compound, symmetry, case, measured, method, remark, calculated band gap [eV]
MnCoBaGe2, Fdd2, -, -, GGA-PBE, doubtful, 0.00
Si3Ge3N8, C2, -, -, HSE06@PBE, -, 4.49
ScAlN2, R-3m, "(10-10) surface, 3.5 Å film", -, GGA-PBE, -, 1.66
Co, -, "film, in (111) orientation,, about 8 Å thick, with Pd for the outermost Co", -, RPBE, -, 0.00
MgCd2O3, P-3m1, -, -, PBE0@PBE, -, 2.51
InGaSe2, P3m1, "sheet, 1 layer", -, PBEsol+D3(BJ), -, 1.56
InGaAsBi, R3m, -, -, r²SCAN, -, 0.00
Cu3AuOS, R3m, "(11-20) facet, 6.6 Å film", -, HSE, -, 2.19
VW2Si6, Fmmm, -, -, GGA-PBE, -, 0.00
ilmenite-type LiTaO3, R-3, "(11-20) surface, 10.5 Å film", bulk LiTaO3 (R3c): band gap = 4.7 eV, GGA-PBE, -, 4.11
Sn2GePb, P3m1, "(11-20) facet, 4.6 Å film", -, DFT-LDA, -, 0.25
HfCaSi2, Amm2, "(010) facet, 8.0 Å film", -, rVV10, -, 0.00
zincblende CdS, -, "(110) facet, 10.3 Å film", "bulk CdS (cubic, F-43m): band gap = 2.5 eV (298 K)", HSE, -, 2.63
HfZrO4, P21, "(001) surface, 5.3 Å film", -, GGA-PBE, -, 2.92
FePtSi2, P21, "(001) surface, 4.7 Å film", -, HSE, "doubtful: the step to a band edge, which was taken from another method's bands, may not hold here", 0.44
Ga3AlCd2Se8, C2, -, -, r²SCAN, -, 2.04
Ge2SbAuTe5, P3m1, "(11-20) facet, 6.4 Å film", -, DFT-LDA, -, 0.00
Bi2S3, R-3m, "two-dimensional (2D) nanosheet, 1 layer", bulk Bi2S3 (Pnma): band gap = 1.33 eV, HSE06@PBE, -, 1.73
InBN2, P-4m2, -, -, HSE06@PBE, -, 1.94
Ag, Fm-3m, "(001) surface, 8.0 Å film", "bulk Ag (Fm-3m): band gap = 0 eV (a metal, no gap)", GGA-PBEsol, -, 0.00
β-Si3N4, -, -, Si3N4 (amorphous): band gap = 5.0 eV (approximate value), GGA-PBE, -, 4.25
Sb8TeS11, -, sheet, -, DFT-LDA, -, 0.89
NbTaHfC3, Imm2, -, -, r2SCAN+SOC, -, 0.00
PtSn3Se8, C2/m, "two-dimensional (2D) nanosheet, 2 layers", -, PBE0@PBE, -, 2.15